Computed values

We ran DD-RSH-CAM on InAl4Sb3As2 (space group I-4m2, #119) and found that its calculated electronic band gap is 1.58 eV. We ran BLYP on Heusler TaRu2Al (space group Fm-3m, #225) (remark: without LO-TO splitting) and found that its ω_max(Γ) is 263 cm⁻¹. We ran DFT-PBEsol on MgCd3Hg2Se2Te4 (space group P1, #1) (remark: doubtful: it relaxed to a cell whose proportions differ from the given one's by over 8%) and found that its mean atomic volume is 31.9 Å³/atom. We ran DFT-PBEsol on ordered Sr0.5Ba0.5Br (space group R-3m, #166) and found that its bulk elastic modulus is 17 GPa.